Computed values

B3LYP-D4/C-PCM with no outer waters predicts that the aqueous [Co(C2HO4)(H2O)5]⁺ ion (octahedral, quartet, ligand bound by 1 carboxyl O, protonated at carboxyl O; ligand, in any protonation state: oxalate) has a bond length r(Co–O) to the ligand's carboxyl group of 2.089 Å, a d_min(Co–OH2) of 2.114 Å and a Co–H2O bond length (max) of 2.137 Å.

BEEF-vdW on rescaled rev-vdW-DF2 geometries gives ruthenium incorporated at one Al lattice site 5.4 Å beneath the Al3Ti(110) surface (Al-terminated) (remark: the same calculation in rev-vdW-DF2 missed its lab check on pure metals) a substitution energy E_sub (Ru on the Al site, elemental solid reference states) of 0.30 eV.

HSE06//r²SCAN+rVV10 predicts that the reaction O(surface) + H2S(g) → S(surface) + H2O(g) on rearranged form of bare β-Ga2O3(010), after replacing 7.3 O per nm² by S (1.37 nm² cell) (remark: not checked against measurements; a rebuilt layer, which a real surface needn't reach) has an avg. reaction energy, zero to current coverage of -0.81 eV and a mean differential reaction energy over the coverage step from 5.1 per nm² to this coverage of -0.39 eV.

r²SCAN-D4//ωB97X-D3(BJ) predicts that gaseous HfH(NMe2)2⁻ (singlet, anion of: bis(dimethylamido)hydridohafnium) has a ΔE_elec(triplet − singlet) of 0.20 eV.

ωB97M-V/C-PCM//B3LYP-D4 with no outer waters gives the binding of Cl⁻ to [GaCl(H2O)5]²⁺ in aqueous solution to form [GaCl2(H2O)4]⁺ and H2O (remark: the same calculation in ωB97M-V/SMD missed its lab check) a log₁₀ K_bind (25 °C) of 13.6.

transition-state theory on RPBE//r²SCAN+rVV10 gives the reaction Cl* + H* → HCl(g) (recombinative desorption) with one atom from each of two neighbouring top atoms that aren't dimerised (GeH-Cl and GeH-H) on otherwise H-covered Si(001)-2×1, with its top three layers of Ge (2.36 nm² cell) (remark: r2SCAN+rVV10 missed its lab check on barriers; a lower path may exist) a log10 of the rate constant in s⁻¹ at 400 °C of 1.7, a log10 of the rate constant in s⁻¹ at 600 °C of 4.4, a log10 of the rate constant in s⁻¹ at 800 °C of 6.1 and a log10 of the rate constant in s⁻¹ at 1000 °C of 7.2.

a collision-limit estimate on r²SCAN-D4//PBE0-D3(BJ) gives the gas-phase reaction AlCl3 → AlCl2 + Cl (remark: not checked against measurements) a log10 k∞ (s⁻¹), upper bound, 200 °C of -34.9, a log10 k∞ (s⁻¹), upper bound, 300 °C of -25.8 and a log10 k∞ (s⁻¹), upper bound, 400 °C of -19.5.

HSE06 on r²SCAN geometries predicts that a single Ru interstitial in amorphous sp² BN (charge +1, Fermi level at mid-gap, mean over cells' lowest sites) (remark: not checked against measurements; the glass is a bond-switching model; the glass settled further in some cells; this method may prefer other sites) has a solution energy referenced to the isolated Ru atom of -3.34 eV.

RPBE gives a single Ru adatom on Cu(100) with Mg in a quarter of its top layer (remark: the same calculation in r2SCAN+rVV10 missed its lab check on metal adatoms; the adatom is metastable, as it's lower once it enters or rearranges the surface; the added element's arrangement is assumed) an Eb of the adatom relative to the free atom (negative = bound) of -3.322 eV.

r²SCAN + T-matrix and Boltzmann transport gives tantalum on the silicon site in 3C-SiC (charge +1, no free-carrier scattering) (remark: this method missed its lab check on dopants that give free carriers; the defect's scattering is probably a little low; rough, as it's largely extrapolated to long waves) a lattice thermal conductivity κL (300 K, 1e21 defects/cm³) of 47.5 W/m-K.

rev-vdW-DF2 predicts that TaBr adsorbed on the N termination of epsilon-TaN(10-11) has a net Bader charge of the adsorbate of 0.68 e, a ΔΦ upon adsorption (1 adsorbate per 1.12 nm²) of 0.45 eV and a largest harmonic frequency of the adsorbed species of 263 1/cm.

rev-vdW-DF2 on r²SCAN+rVV10 geometries gives the reaction Si-N + HF → Si-F + H-N of one molecule with one Si-N bond in hydrogenated amorphous silicon nitride (SiN:H) with 20% H (modelled as Si44N62H26) (at one 1.86 Å bond picked for a low product, with the attacked Si bonded to 4 N, and the leaving N to 3 Si at angles of 120° and 128° to the bond) (remark: the same calculation in r2SCAN+rVV10 missed its lab check on reaction energies; the glass is a bond-switching model) an energy of reaction from the separated gas molecule and glass, negative when energetically favored of -1.48 eV.

rev-vdW-DF2 predicts that substitutional C on the S site in freestanding 2H-WS2 monolayer (remark: a lower bound, as the guest's own compounds aren't counted; not checked against measurements) has a zero-charge formation energy under tungsten-rich conditions, with carbon from graphite of 2.41 eV and a zero-charge formation energy under sulfur-rich conditions, with carbon from graphite of 3.65 eV.

r²SCAN-D4//ωB97X-D3(BJ) predicts that electron-impact dissociative attachment of NbOF2 gas forming NbF2 and O⁻ (remark: not checked against measurements) has a 0 K thermochemical limit for the reaction of 5.87 eV.

dielectric-dependent range-separated hybrid r²SCAN gives substitutional defect Cl_Te in an unsupported GaTe sheet one monolayer thick (remark: such values missed their lab check) a charge-state transition level (1+/0) referenced to the VBM of 1.72 eV, a charge-state transition level (1+/0) under the CBM of 1.11 eV, a vacuum-aligned ε(+1/0) of -4.37 eV, a charge-state transition level (0/1-) referenced to the VBM of 2.05 eV, a charge-state transition level (0/1-) under the CBM of 0.78 eV and a vacuum-aligned ε(0/-1) of -4.04 eV.

ωB97M-V//ωB97X-D3(BJ) predicts that the gas-phase dissociative electron attachment e⁻ + OsCl4 → OsCl3 + Cl⁻ (remark: not checked against measurements; a ground state's spin is unsure) has a 0 K thermochemical limit for the reaction of -0.90 eV.

r²SCAN+rVV10//rev-vdW-DF2 predicts that the reaction Ru(CO)5(g) + 6 AlH3(N(CH3)3)(g) → RuAl6(s) + 6 N(CH3)3(g) + 5 CO(g) + 9 H2(g) (remark: this method missed its lab check, putting depositions too far uphill) has an electronic energy of reaction of 1.45 eV, a Gibbs reaction energy at 200 °C, all gases at 1 bar each of -6.87 eV, a Gibbs reaction energy at 300 °C, all gases at 1 bar each of -8.47 eV and a Gibbs reaction energy at 400 °C, all gases at 1 bar each of -10.08 eV.

r²SCAN predicts that the Σ99 (771)[1-10] symmetric tilt grain boundary in fcc Ag (remark: this method missed its lab check; a lower structure may exist; may depend on the cell's size) has a grain boundary energy (γgb) of 0.358 J m⁻² and an excess volume per unit area of 0.12 Å.

RPBE//rev-vdW-DF2 predicts that the BCl3 adsorbate on Mo(321) (remark: the same calculation in rev-vdW-DF2 missed its lab check; some starts fell apart, so it may be short-lived) has an adsorption energy E_ads (negative = bound) of -1.30 eV and a formation energy relative to HCl(g), BH3(g) and H2(g) of -3.43 eV.

LAK predicts that LuAgSn [P-62m] (r2SCAN structure) has an average Fermi velocity of 5.22 ×10⁵ m/s.

transition-state theory on HSE06-D3(BJ)//r²SCAN+rVV10 gives trimethylaluminium adsorbed on a full inhibitor layer of (dimethylamino)trimethylsilane (bound by SiMe3(NMe2) + H* → SiC3H9* + C2H7N; 2.7 per nm²) on amorphous Al2O3 with 7.2 OH/nm² (1.11 nm² cell) (remark: not checked against measurements; one patch of a glass that a learned potential made; the slab has a lower form; with estimated vibrations) an Arrhenius E_des for intact molecular desorption at 250 °C of 0.82 eV, a lg(k_des/s⁻¹), molecular desorption, T = 150 °C of 9.8, a lg(k_des/s⁻¹), molecular desorption, T = 250 °C of 11.7 and a lg(k_des/s⁻¹), molecular desorption, T = 350 °C of 12.9.

LAK on r²SCAN geometries gives an O atom (bonded to 1 Ga and 2 Zn; 2.40 Å from the defect) at interstitial H (charge -1; as a hydroxyl; nearest metals Zn at 2.4 Å, Zn at 2.4 Å, Zn at 2.4 Å, Ga at 2.9 Å and Zn at 2.9 Å) in amorphous GaZnO_x (Ga/Zn = 1/5) (remark: such values missed their lab check; a learned potential made the glass; metals trap two of the electrons, and in HSE06 such forms are almost never as stable as charge +1) a C_Q(¹⁷O) of 4.35 MHz.

TASK predicts that V_O–2H complex near the interface of a-Al2O3 on a-In3GaZn2O8 (5.2 Å into the amorphous Al2O3 from interface 1) (remark: one site in one model; a metastable level in HSE06; the same calculation in HSE06 missed its lab check) has an ε(+1/0) − E_VBM, a-In3GaZn2O8 of 0.51 eV.

r²SCAN+rVV10//rev-vdW-DF2 gives the surface reaction cyclo[CH(SiH3)CHCHCHCH](ads) → Cp(ads) + SiH3(ads) on Si-terminated C49-TiSi2(021) (a < c < b setting) (remark: not checked against measurements) a reaction energy relative to isolated adsorbed species, without coadsorbate interactions of 0.14 eV.